DFT results

SrIn2P2 (space group P63/mmc) / r2SCAN / calculated minimum direct band gap 0.73 eV
Ba3SiI2 (space group #70) / HSE06 / calculated minimum direct band gap 0.64 eV